Relaxed structures from a DFT study of interstitial H in amorphous In-W oxide (In:W = 14:1)

They can include metastable forms and reference structures, such as a clean host or a free molecule. Learned potentials proposed many of the starting structures, and made any amorphous part.

A periodic cell (HIn56O96W4, charge -1), relaxed in r2SCAN:
157
Lattice="12.7012 0 0 0 12.7012 0 0 0 12.7012" pbc="T T T"
O 5.672 11.147 0.242
O 1.406 2.653 0.442
In 4.28 7.349 0.414
O 8.754 10.581 0.527
O 2.187 12.02 0.463
O 8.169 7.643 0.562
O 7.088 3.1 0.722
In 6.262 0.395 0.83
O 3.046 9.032 0.838
In 3.055 1.273 0.878
O 0.738 6.164 1.046
In 10.007 8.941 1.249
In 3.809 10.849 1.238
In 12.179 1.809 1.287
In 5.434 4.32 1.284
O 0.162 9.205 1.273
In 11.431 5.367 1.407
In 1.986 4.487 1.473
In 0.34 11.31 1.476
O 5.632 8.661 1.718
O 9.53 4.646 1.79
O 3.683 5.898 1.806
In 8.748 2.743 1.946
O 3.8 3.177 1.882
O 4.459 12.587 2.209
O 12.453 3.7 2.302
In 8.394 6.305 2.28
In 8.965 11.888 2.294
O 10.534 7.237 2.363
O 10.69 10.602 2.412
O 7.544 0.76 2.477
O 10.184 1.274 2.46
O 12.694 0.318 2.592
O 6.511 5.477 2.622
In 0.558 7.627 2.597
O 7.198 10.63 2.908
O 2.461 1.563 3.18
W 6.266 9.156 3.324
O 1.723 11.04 3.278
O 7.748 8.045 3.386
O 1.952 4.186 3.636
O 12.509 5.891 3.711
O 2.254 7.839 3.701
O 8.025 3.305 3.86
O 5.043 1.823 4.044
W 3.528 2.822 3.971
In 3.676 6.441 4.007
O 4.807 10.253 4.051
O 4.456 4.487 4.173
In 1.211 0.174 4.316
W 0.057 3.982 4.316
O 12.399 8.739 4.304
In 4.649 12.312 4.31
O 5.246 7.798 4.43
In 10.773 1.031 4.464
O 8.852 5.887 4.526
In 10.864 6.896 4.511
In 10.968 10.287 4.466
O 9.351 11.867 4.479
O 0.012 2.146 4.568
O 10.984 4.038 4.625
In 6.509 4.674 4.573
In 7.309 1.544 4.708
In 1.648 9.589 4.713
O 11.987 12.119 5.064
O 9.828 8.624 5.278
O 6.993 9.426 5.429
O 2.964 12.63 5.491
In 7.943 7.519 5.571
O 6.51 12.514 5.55
O 2.978 2.719 5.709
In 9.214 4.097 5.676
O 9.321 1.87 5.761
In 8.145 11.082 5.918
O 6.509 3.038 5.958
O 0.668 4.465 5.981
In 4.99 9.21 6.116
O 6.595 6.024 6.15
O 3.325 6.151 6.263
O 2.907 8.983 6.259
O 10.72 6.237 6.505
O 0.892 10.726 6.492
O 10.766 10.563 6.749
O 0.694 0.596 6.904
O 4.582 11.015 7.042
In 2.605 4.303 7.172
W 12.115 11.793 7.164
In 2.788 1.006 7.349
In 10.602 8.332 7.322
In 2.002 7.423 7.399
O 8.553 7.683 7.62
O 12.657 8.001 7.615
O 10.969 0.485 7.654
O 11.213 3.326 7.662
O 8.43 3.992 7.669
In 5.191 6.269 7.652
In 11.997 5.277 7.802
In 2.662 10.65 7.751
In 5.965 12.333 7.775
O 7.659 10.902 7.909
In 9.455 2.048 8.007
In 6.218 2.902 7.976
O 5.581 8.375 8.039
O 4.712 1.333 8.09
O 4.548 4.249 8.075
In 12.64 2.021 8.238
O 1.292 5.631 8.327
O 7.585 1.124 8.39
O 1.92 2.701 8.398
O 12.509 11.26 8.822
In 8.496 5.742 8.877
O 2.248 8.931 8.88
In 7.449 8.949 8.921
O 2.508 12.28 8.974
O 3.712 6.558 9.215
O 10.585 5.699 9.338
O 6.44 5.844 9.396
O 10.727 9.009 9.373
In 0.19 9.196 9.421
O 5.749 12.189 9.885
O 9.674 2.378 10.121
In 4.088 8.432 10.064
O 0.012 1.263 10.194
O 5.879 2.915 10.161
In 7.768 12.368 10.176
In 4.729 4.8 10.265
O 8.535 7.49 10.275
H 4.358 10.118 10.306
O 9.844 12.145 10.292
In 4.597 1.103 10.407
O 0.057 4.261 10.46
In 1.579 5.91 10.452
O 7.783 10.174 10.618
O 0.212 7.492 10.744
In 10.721 7.275 10.798
In 1.45 2.813 10.93
In 1.304 12.261 10.918
In 10.656 4.13 10.982
O 8.424 4.707 10.998
In 9.879 10.251 10.965
O 2.866 4.374 11.124
O 0.903 10.26 11.112
O 2.661 1.163 11.151
In 10.868 0.944 11.254
In 7.638 2.823 11.385
In 7.283 6.478 11.618
O 2.809 7.335 11.553
O 5.746 8.08 11.656
O 7.761 0.805 11.95
O 10.852 8.92 12.1
O 5.479 5.46 12.229
O 10.827 5.786 12.207
In 1.296 8.612 12.332
O 4.852 1.461 12.502
O 10.791 2.594 12.594
In 6.955 9.574 12.588
O 12.228 12.64 12.56

A periodic cell (HIn56O96W4, charge -1), relaxed in HSE06:
157
Lattice="12.7012 0 0 0 12.7012 0 0 0 12.7012" pbc="T T T"
O 5.676 11.205 0.226
In 4.288 7.361 0.416
O 1.425 2.679 0.459
O 8.677 10.531 0.519
O 2.248 12.056 0.453
O 8.19 7.543 0.617
O 7.089 3.084 0.739
In 6.267 0.442 0.822
O 3.107 9.081 0.78
In 3.062 1.305 0.9
O 0.711 6.145 1.086
In 9.898 8.879 1.249
In 3.848 10.885 1.216
In 12.177 1.815 1.308
In 5.434 4.319 1.277
O 0.239 9.252 1.257
In 11.411 5.347 1.404
In 0.438 11.337 1.435
In 1.979 4.506 1.505
O 5.643 8.685 1.717
O 9.524 4.617 1.814
O 3.682 5.916 1.79
O 3.802 3.201 1.895
In 8.733 2.724 1.979
O 4.477 12.601 2.217
O 12.415 3.697 2.325
In 8.386 6.252 2.332
In 8.904 11.82 2.321
O 10.584 7.22 2.372
O 10.55 10.507 2.441
O 7.553 0.734 2.463
O 10.188 1.295 2.483
O 0.017 0.301 2.554
O 6.507 5.429 2.641
In 0.476 7.637 2.581
O 7.193 10.593 2.966
O 2.464 1.572 3.188
W 6.245 9.126 3.338
O 1.743 11.062 3.291
O 7.707 7.999 3.408
O 1.93 4.166 3.636
O 2.194 7.828 3.663
O 12.506 5.871 3.753
O 7.978 3.296 3.87
O 5.036 1.865 4.049
W 3.509 2.833 3.977
In 3.622 6.457 4
O 4.82 10.261 4.062
O 4.406 4.516 4.18
In 1.192 0.176 4.315
W 0.025 3.98 4.333
O 12.383 8.759 4.286
In 4.62 12.315 4.299
O 5.183 7.81 4.4
In 10.742 1.023 4.477
O 12.679 2.14 4.54
In 10.873 6.895 4.535
In 10.935 10.279 4.47
O 9.321 11.863 4.503
In 6.439 4.665 4.587
O 8.887 5.883 4.557
In 7.274 1.548 4.731
O 10.977 4.037 4.707
In 1.629 9.583 4.681
O 11.961 12.122 5.042
O 9.827 8.613 5.293
O 6.966 9.381 5.436
O 6.466 12.529 5.543
O 2.966 12.674 5.479
In 9.144 4.054 5.645
In 7.965 7.509 5.593
O 2.988 2.741 5.706
O 9.293 1.858 5.761
In 8.054 11.078 5.868
O 6.538 3.06 5.988
O 0.676 4.421 5.98
O 6.569 6.047 6.113
In 4.964 9.204 6.112
O 2.885 8.988 6.226
O 3.304 6.167 6.279
O 0.908 10.767 6.446
O 10.821 6.318 6.539
O 10.814 10.544 6.739
O 0.692 0.599 6.878
O 4.569 11 7.05
W 12.123 11.791 7.145
In 2.601 4.32 7.177
In 2.792 1.011 7.344
In 10.634 8.345 7.336
In 1.984 7.445 7.384
O 10.975 0.472 7.634
In 5.2 6.261 7.649
O 8.576 7.678 7.633
O -0.001 8.118 7.612
O 11.239 3.298 7.704
O 8.48 4.013 7.66
In 2.641 10.651 7.721
In 11.987 5.234 7.814
In 5.942 12.31 7.8
O 7.627 10.896 7.864
In 9.467 2.057 8.012
In 6.197 2.883 7.988
O 5.593 8.357 8.007
O 4.716 1.319 8.09
O 4.552 4.252 8.063
In 12.669 1.998 8.229
O 1.271 5.66 8.316
O 7.597 1.131 8.397
O 1.927 2.704 8.361
O 12.52 11.26 8.79
In 8.512 5.741 8.899
O 2.285 8.938 8.869
In 7.445 8.944 8.887
O 2.496 12.275 8.941
O 3.738 6.55 9.225
O 10.597 5.694 9.353
O 6.457 5.826 9.37
O 10.75 8.998 9.398
In 0.213 9.212 9.431
O 5.764 12.218 9.9
O 9.709 2.364 10.121
In 4.086 8.419 10.053
O 0.041 1.272 10.18
O 5.88 2.922 10.162
In 7.784 12.397 10.171
In 4.747 4.814 10.259
O 8.54 7.485 10.29
H 4.468 10.074 10.294
In 4.618 1.122 10.429
In 1.587 5.92 10.439
O 9.839 12.125 10.369
O 0.081 4.269 10.469
O 7.772 10.179 10.568
In 10.751 7.263 10.816
O 0.237 7.512 10.758
In 1.33 12.285 10.891
In 1.46 2.83 10.955
In 10.681 4.108 10.972
O 8.431 4.697 11.002
In 9.849 10.208 10.962
O 2.674 1.185 11.114
O 2.875 4.386 11.074
O 0.959 10.282 11.088
In 10.919 0.931 11.241
In 7.631 2.843 11.397
In 7.317 6.474 11.648
O 2.822 7.338 11.554
O 5.774 8.062 11.688
O 7.725 0.836 11.924
O 10.802 8.896 12.128
O 5.511 5.444 12.222
O 10.841 5.753 12.198
In 1.346 8.651 12.318
O 4.838 1.486 12.516
In 6.9 9.623 12.526
O 12.296 12.64 12.526
O 10.852 2.571 12.569

A periodic cell (HIn56O96W4, charge -1), relaxed in r2SCAN:
157
Lattice="12.7012 0 0 0 12.7012 0 0 0 12.7012" pbc="T T T"
In 7.027 9.178 0.021
O 1.374 2.66 0.362
O 7.796 7.259 0.422
In 4.08 7.54 0.473
O 2.248 12.055 0.461
O 7.925 0.109 0.578
In 3.059 1.335 0.747
O 2.883 9.194 0.78
O 0.794 6.299 0.897
O 8.665 10.115 0.94
O 6.917 2.935 1.044
In 3.986 10.922 0.975
In 12.144 1.883 1.23
O 0.048 9.219 1.232
In 10.478 9.15 1.211
In 1.958 4.518 1.306
In 5.388 4.484 1.391
In 11.411 5.45 1.352
In 6.199 0.873 1.496
In 0.333 11.408 1.531
O 9.483 4.68 1.669
O 3.716 5.932 1.693
O 3.794 3.186 1.755
O 5.445 8.76 1.757
O 12.547 3.821 2.149
In 8.715 2.839 2.202
In 8.405 6.375 2.242
O 10.48 7.312 2.22
In 8.78 11.843 2.245
O 10.89 10.895 2.337
O 4.575 12.443 2.295
O 10.27 1.497 2.398
In 0.691 7.683 2.542
O 0.006 0.465 2.618
O 6.561 5.511 2.701
O 7.63 0.945 3.051
O 2.471 1.581 3.069
O 6.937 10.749 3.079
O 7.637 8.132 3.303
O 1.604 11.07 3.312
W 6.13 9.175 3.395
O 2.002 4.298 3.489
O 12.543 6.016 3.536
O 2.362 7.929 3.649
O 5.013 1.812 3.92
W 3.535 2.826 3.882
O 4.478 4.498 4.027
In 3.641 6.417 4.042
O 8.117 3.476 4.119
W 0.143 4.051 4.192
O 12.449 8.797 4.244
In 1.274 0.233 4.303
In 10.853 1.033 4.314
O 11.049 4.139 4.311
O 4.676 10.207 4.27
O 8.982 6.03 4.438
In 10.93 7.029 4.376
In 11.059 10.392 4.398
O 9.396 11.793 4.383
In 4.742 12.284 4.423
O 0.13 2.265 4.538
O 5.2 7.774 4.479
In 6.505 4.684 4.643
In 1.707 9.639 4.753
In 7.425 1.613 5.048
O 12.059 12.212 5.089
O 9.837 8.73 5.169
In 8 7.543 5.495
O 6.945 9.364 5.451
O 2.991 12.654 5.541
O 2.948 2.755 5.603
In 9.499 4.232 5.626
O 6.53 12.465 5.639
O 9.486 1.875 5.676
O 0.715 4.663 5.815
In 8.151 11.018 5.797
O 6.193 3.043 5.922
O 6.634 6.078 6.167
O 3.338 6.15 6.242
In 5.002 9.188 6.238
O 2.916 8.994 6.319
O 10.847 6.348 6.387
O 0.987 10.817 6.553
O 10.896 10.551 6.667
O 0.655 0.677 7.042
In 2.507 4.301 7.095
O 11.271 3.402 7.234
In 10.666 8.389 7.191
W 12.139 11.853 7.186
O 4.725 10.947 7.285
In 2.725 1.033 7.416
In 2.052 7.439 7.436
O 8.503 4.056 7.465
O 8.603 7.676 7.538
O 10.908 0.439 7.637
In 5.174 6.165 7.612
O 0.07 8.161 7.57
In 11.98 5.286 7.74
In 2.739 10.715 7.784
O 7.808 10.757 7.821
O 7.525 1.293 7.876
In 9.43 2.083 7.854
In 6.036 2.796 7.934
In 6.236 12.269 7.913
O 4.429 4.179 8.001
O 4.678 1.143 8.1
O 5.532 8.309 8.241
O 1.245 5.671 8.268
In 12.437 2.124 8.365
O 1.829 2.748 8.386
In 8.48 5.719 8.712
In 7.516 8.925 8.89
O 12.418 11.268 8.869
O 2.464 8.977 8.982
O 3.615 6.391 9.141
O 2.578 12.273 9.118
O 10.558 5.702 9.245
O 10.715 8.984 9.236
O 6.389 5.674 9.334
In 0.233 9.242 9.376
O 10.432 2.353 9.653
In 4.131 8.183 10.02
O 5.964 12.221 9.986
O 5.608 2.807 10.094
O 0.126 1.172 10.202
In 4.561 4.657 10.19
O 8.472 7.374 10.172
In 4.532 0.928 10.338
O 0.026 4.232 10.289
In 1.466 5.89 10.42
O 0.154 7.509 10.646
In 9.888 10.304 10.63
In 10.649 7.271 10.714
O 7.788 9.961 10.753
O 9.45 12.238 10.753
In 1.411 2.809 10.883
In 10.604 4.095 10.907
O 8.431 4.506 10.853
In 1.319 12.267 11.009
H 7.886 1.478 11.139
O 0.927 10.249 11.076
In 10.911 0.902 11.182
O 2.706 1.228 11.209
O 2.755 4.432 11.236
In 7.204 6.248 11.414
O 2.741 7.357 11.505
In 7.328 12.012 11.482
In 7.137 3.001 11.584
O 5.519 7.895 11.584
O 10.777 8.994 11.901
O 5.73 4.849 12.043
O 10.87 5.779 12.109
In 1.173 8.583 12.276
O 10.868 2.583 12.42
O 4.981 1.138 12.52
O 12.298 12.629 12.55
O 5.758 10.839 12.589

A periodic cell (HIn56O96W4, charge -1), relaxed in HSE06:
157
Lattice="12.7012 0 0 0 12.7012 0 0 0 12.7012" pbc="T T T"
In 7.027 9.153 0.013
O 1.383 2.698 0.367
O 7.764 7.233 0.423
In 4.077 7.554 0.468
O 2.274 12.075 0.464
O 7.897 0.046 0.601
In 3.039 1.361 0.745
O 2.921 9.229 0.734
O 0.781 6.293 0.926
In 4.015 10.957 0.94
O 6.928 2.929 1.027
O 8.647 10.056 0.966
In 12.142 1.911 1.25
O 0.068 9.23 1.215
In 10.489 9.15 1.213
In 1.954 4.54 1.335
In 5.386 4.49 1.367
In 11.403 5.459 1.351
In 6.208 0.888 1.494
In 0.349 11.415 1.517
O 9.487 4.694 1.693
O 3.719 5.937 1.658
O 3.796 3.205 1.754
O 5.448 8.764 1.773
In 8.71 2.853 2.199
O 12.53 3.839 2.165
In 8.396 6.376 2.243
O 10.482 7.318 2.22
O 10.863 10.884 2.342
In 8.723 11.768 2.263
O 4.626 12.418 2.307
O 10.306 1.588 2.447
In 0.658 7.686 2.544
O 0.039 0.467 2.568
O 6.572 5.475 2.683
O 7.643 0.939 3.044
O 2.482 1.594 3.064
O 6.956 10.699 3.15
O 7.595 8.085 3.333
O 1.58 11.068 3.327
W 6.106 9.137 3.417
O 1.997 4.304 3.485
O 12.532 6.019 3.549
O 2.328 7.92 3.646
O 5.013 1.848 3.909
W 3.533 2.84 3.872
O 4.459 4.525 4.019
O 8.082 3.48 4.097
In 3.596 6.418 4.071
W 0.133 4.055 4.197
O 12.434 8.81 4.229
In 1.262 0.238 4.28
In 10.814 1.035 4.339
O 4.691 10.212 4.295
O 11.06 4.162 4.388
In 10.929 7.029 4.388
In 11.04 10.396 4.399
O 9.37 11.777 4.395
In 4.719 12.285 4.416
O 0.123 2.276 4.505
O 8.998 6.029 4.457
O 5.148 7.782 4.465
In 6.471 4.689 4.629
In 1.681 9.631 4.756
In 7.4 1.618 5.023
O 12.04 12.234 5.068
O 9.838 8.725 5.174
O 2.987 0.009 5.514
In 8.021 7.533 5.517
O 6.92 9.316 5.474
O 2.968 2.791 5.582
In 9.436 4.209 5.59
O 6.495 12.491 5.637
O 9.45 1.886 5.68
In 8.058 11.015 5.744
O 0.736 4.641 5.804
O 6.231 3.06 5.933
O 6.61 6.091 6.133
O 3.329 6.154 6.26
O 2.905 8.992 6.316
In 4.982 9.204 6.255
O 10.916 6.411 6.406
O 1.01 10.852 6.525
O 10.955 10.531 6.645
O 0.654 0.674 7.033
In 2.51 4.304 7.104
In 10.697 8.403 7.194
W 12.149 11.854 7.172
O 11.301 3.375 7.27
O 4.708 10.954 7.306
In 2.72 1.012 7.422
O 8.562 4.082 7.462
In 2.058 7.441 7.454
O 8.621 7.671 7.548
O 10.91 0.424 7.61
In 5.189 6.161 7.608
O 0.111 8.216 7.58
In 11.97 5.264 7.731
In 2.725 10.7 7.793
O 7.771 10.752 7.781
O 7.52 1.304 7.905
In 9.432 2.086 7.857
In 6.006 2.768 7.926
In 6.23 12.271 7.934
O 4.441 4.183 7.994
O 4.664 1.131 8.124
O 5.54 8.306 8.239
O 1.23 5.677 8.266
In 12.46 2.101 8.361
O 1.837 2.738 8.356
In 8.505 5.721 8.724
O 12.422 11.267 8.84
In 7.52 8.92 8.867
O 2.491 8.972 8.989
O 3.635 6.39 9.126
O 2.546 12.262 9.101
O 10.728 8.983 9.242
O 6.408 5.674 9.322
O 10.577 5.697 9.253
In 0.237 9.246 9.385
O 10.413 2.329 9.667
In 4.138 8.163 10.019
O 5.98 12.258 10.005
O 5.617 2.812 10.096
O 0.132 1.186 10.2
In 4.577 4.661 10.174
O 8.482 7.368 10.172
O 0.037 4.234 10.315
In 4.553 0.954 10.372
In 1.456 5.891 10.416
In 9.88 10.277 10.63
In 10.666 7.255 10.722
O 0.164 7.52 10.661
O 7.79 9.948 10.732
O 9.472 12.206 10.807
In 1.414 2.816 10.892
In 10.621 4.076 10.903
O 8.447 4.507 10.851
In 1.323 12.278 11.002
O 0.943 10.26 11.057
In 10.927 0.886 11.184
O 2.707 1.235 11.194
H 7.894 1.474 11.196
O 2.764 4.431 11.165
In 7.213 6.241 11.402
O 2.737 7.353 11.502
In 7.337 11.983 11.488
In 7.158 3.014 11.569
O 5.509 7.883 11.582
O 10.748 8.973 11.908
O 5.748 4.84 12.026
O 10.875 5.755 12.105
In 1.204 8.613 12.265
O 10.892 2.561 12.413
O 12.327 12.606 12.519
O 4.949 1.115 12.551
O 5.766 10.802 12.557
